Compound	Symmetry	Case	Method	Remark	Result
Hf2Se3 (010) surface	No. 11	3.7 Å slab	r2SCAN	-	surface energy 0.60 J/m²
Bi5SbS4Te5	No. 8	-	r2SCAN	doubtful: it includes the strain energy of another functional's geometry	formation energy -0.25 eV per atom
Sc2Zn3Al	P63/mmc	(10-10) surface, 13.6 Å film	PBEsol	-	density of states within about 0.2 eV of the Fermi level 0.931 states/eV per atom
MgHg3S3Se	R3m	(11-20) surface, 4.2 Å film	HISS+SOC	-	computed smallest direct gap 2.797 eV
NiAs-type AlP	P63/mmc	Mn substituting for Al, 1 in 18	PBEsol+SOC	-	density of states within about 0.4 eV of the Fermi level 0.202 states/eV per atom; net spin moment of the cell 3.123 μB; largest spin moment on one atom 3.006 μB; largest orbital moment on one atom, in size 0.011 μB
sodium hydrosulfide (11-20) surface	No. 160	15.5 Å slab	r2SCAN+D4	-	surface energy 0.35 J/m²
Tb2B2C3	Cmmm	(100) surface, 6.6 Å film	PET-OMat-S (machine-learned potential)	-	surface energy 1.22 J/m²
MgLaRhGe2 (100) surface	No. 119	6.2 Å slab	HSE06	-	work function 3.65 eV
Y6In2C (111) surface	No. 225	5.6 Å slab	r2SCAN+D3(BJ)-ATM+SOC	doubtful: it includes the strain energy of another functional's geometry	surface energy 1.17 J/m²
Sc3PdAl3Si2 (10-10) surface	No. 189	17.1 Å slab	HSE06	-	work function 3.27 eV
Li4CaSb2	No. 166	-	r2SCAN	-	formation energy -0.89 eV per atom
Ca2PbI6	No. 162	neutral calcium vacancy (V_Ca), relative to the pure elements, supercell of 27 atoms	r2SCAN+rVV10	-	formation energy 7.24 eV
RhCoNiAl3	No. 99	platinum substituting for rhodium (Pt_Rh), substituted fraction x = 1/4	PBEsol	-	density of states within about 0.4 eV of the Fermi level 0.448 states/eV per atom; spin polarisation near the Fermi level 4.03 %; largest spin moment on one atom 0.492 μB
Ti3Pd2PtIn3	No. 189	-	LDA	doubtful	formation energy -0.50 eV per atom
TaNbW2Co8	No. 156	nickel substituting for cobalt (Ni_Co) (site 2 of 4), substituted fraction x = 1/24	rev-vdW-DF2	-	density of states within about 0.4 eV of the Fermi level 1.500 states/eV per atom
Au3Ag	P-6m2	(11-20) surface, 8.6 Å film	MS0	-	density of states within about 0.2 eV of the Fermi level 0.329 states/eV per atom